We ran PBE on the (10-10) surface of MgAl (space group R-3m, no. 166) (5.3 Å film) and found that its surface energy is 0.7 J/m2.

We ran PW91 on the (001) surface of rutile vanadium dioxide (8.2 Å film) (remark: doubtful: it includes the strain energy of another functional's geometry) and found that its surface energy is 0.9 J/m2.

When the (001) surface of PtCo2Si6 (space group Immm) (5.8 Å film) is calculated with PBE, the surface energy is 1.6 J/m2.

When the (100) surface of GeSiO4 (space group P-421m, no. 113) (4.3 Å film) is calculated with MACE-MPA-0 (machine-learned potential), the surface energy is 0.9 J/m2.

We ran PBE+D4 on the (100) surface of Ga4AlP5 (space group Imm2, no. 44) (3.9 Å film) (remark: doubtful: it includes the strain energy of another functional's geometry) and found that its surface energy is 0.9 J/m2.

When the (100) surface of Sr2ZrTiO6 (space group I4/m, no. 87) (5.6 Å film) is calculated with PBE (remark: doubtful: it includes the strain energy of another functional's geometry), the surface energy is 1.0 J/m2.

When the (111) surface of NiSi2 (space group Fm-3m) (15.7 Å film) is calculated with r²SCAN (remark: doubtful: it includes the strain energy of another functional's geometry), the surface energy is 1.1 J/m2.

When the (111) surface of NaTh3 (space group Pm-3m, no. 221) (8.6 Å film) is calculated with r2SCAN+SOC, the surface energy is 0.9 J/m2.